First-principles data

- monoclinic lanthanum cobalt manganese oxide(010) surface, 10.8 Å slab: r²SCAN net magnetization 0.60 μB/atom
- Fe$_{5}$O$_{8}$(110) surface (C2/m), 14.3 Å slab: r2SCAN+rVV10 net magnetization 1.49 μB/atom